* SiH–NiSi(010) adsorption system (nickel/silicon surface termination, Miller indices in the b < a < c setting): rev-vdW-DF2 (remark: this method missed its lab check) formation energy relative to SiH4(g) and H2(g) -0.85 eV
* flake-C10 adsorbed on Ir(211), flake-C10: two fused rings of six bare carbon atoms: optB88-vdW//rev-vdW-DF2 (remark: the same calculation in rev-vdW-DF2 missed its lab check) formation energy relative to CH4(g) and H2(g) 16.06 eV
* CH3C adsorbed on the Si-terminated Mo5Si3(110) surface: RPBE//rev-vdW-DF2 (remark: the same calculation in rev-vdW-DF2 missed its lab check) formation energy relative to CH4(g) and H2(g) 2.04 eV
* CH2CCH_ads on tungsten (110): r2SCAN+rVV10//rev-vdW-DF2 (remark: the same calculation in rev-vdW-DF2 missed its lab check) formation energy relative to CH4(g) and H2(g) 1.33 eV
* N_O in a-In2O3, fourfold oxygen site, In–O bonds of 2.12, 2.15, 2.17 and 2.47 Å before substitution, εF at the CBM, ½N2 and ½O2 as references: r2SCAN meta-GGA (remark: a learned potential made the glass; not checked against measurements, and a related check on crystals missed; one site in one model) formation energy in charge state -1 4.43 eV
* cyclo-CH2CHCHCHCHCH adsorbed on Mo(111): optB88-vdW//rev-vdW-DF2 (remark: the same calculation in rev-vdW-DF2 missed its lab check) formation energy relative to CH4(g) and H2(g) 4.47 eV
* SiH3SiH2 adsorbed on Si-terminated tetragonal MoSi2(112) precovered with 4.0 N(CH3)2 per nm², 1.24 nm² cell: r2SCAN+rVV10//rev-vdW-DF2 (remark: the same calculation in rev-vdW-DF2 missed its lab check on clean surfaces) formation energy relative to SiH4(g) and H2(g) -0.33 eV, ΔE_ads relative to the clean surface (positive = weaker adsorption) 0.63 eV
* Al(C2H5)2 adsorbed on the Al-terminated RuAl(100) surface: optB88-vdW//rev-vdW-DF2 (remark: the same calculation in rev-vdW-DF2 missed its lab check) formation energy E_f with respect to solid aluminum and gaseous CH4 and H2 2.09 eV
* CH3C(O)CHC(CH2)O_ads on copper (111): rev-vdW-DF2 (remark: this method missed its lab check) formation energy referenced to gas-phase CH4, H2O and H2 5.66 eV
* molecular O2 trapped interstitially in an amorphous In/Ga/Zn oxide, In:Ga:Zn = 1:4:1, void-adjacent site where it sits as triplet O2 in charge state 0, neither O bonded to a metal, EF at the CBM, relative to O2 gas: HSE06 (relaxed in HSE06) (remark: a learned potential made the glass; not checked against measurements, and a related check on crystals missed; without dispersion; one site in one model) formation energy in charge state 0 0.90 eV, formation energy in charge state -1 -0.08 eV, formation energy in charge state -2 -0.77 eV
* adsorbed CH3CH2CHC on the silicon-terminated (210) surface of TiSi (indexed with b < c < a): rev-vdW-DF2 (remark: this method missed its lab check) formation energy relative to CH4(g) and H2(g) 3.24 eV
* amorphous InGaZnO4 containing an Cl_i defect, at a site where it relaxes in charge state -1 to a chloride ion with Cl–In bond lengths of 2.57, 2.81 and 2.93 Å, Fermi level at the CBM, relative to ½Cl2: HSE06 hybrid DFT (remark: a learned potential made the glass; not checked against measurements; one site in one model; includes a lasting rearrangement of the glass) formation energy in charge state -1 -1.11 eV
* C2H5 adsorbed on the Al-terminated Al3Ti(110) surface: RPBE//rev-vdW-DF2 (remark: the same calculation in rev-vdW-DF2 missed its lab check) formation energy relative to CH4(g) and H2(g) 1.68 eV
* ring fragment cyclo[CH(SiCl2)CHCHCHCH] bound to the Si-terminated (111) surface of C54-type TiSi2: RPBE//rev-vdW-DF2 (remark: the same calculation in rev-vdW-DF2 missed its lab check) formation energy (gas-phase reference states: HCl, SiH4, CH4, H2) 5.50 eV
* peroxy linkage formed by self-trapped holes (charge state +2) in an amorphous oxide of In and Ga in the atomic ratio 1:2, on atoms within a few Å of an O site at the top of the valence band, originally bonded to Ga at 1.81 Å, Ga at 1.86 Å, Fermi level at the conduction band minimum, against the perfect film: r2SCAN meta-GGA (remark: a learned potential made the glass; not checked against measurements, and a related check on crystals missed; one site in one model) formation energy in charge state +2 3.37 eV
* one N atom replacing one O atom in amorphous In-Ga-Zn oxide (In:Ga:Zn atomic ratio 4:1:1), fourfold oxygen site, In–O bonds of 2.14, 2.18, 2.24 and 2.40 Å before substitution, εF at the CBM, ½N2 and ½O2 as references: DD-PBE0 (remark: a learned potential made the glass; not checked against measurements, and a related check on crystals missed; a single hole may be bound too weakly; one site in one model) formation energy in charge state 0 4.82 eV